First-principles data

According to DFT (r2SCAN), La5Zn (P4/mmm) has a bulk modulus of 29 GPa.